compound, space group, system, functional, net magnetic moment μ [μB/atom]
ReSTe, P-6m2, at 4 GPa, DFT-LDA, 0.00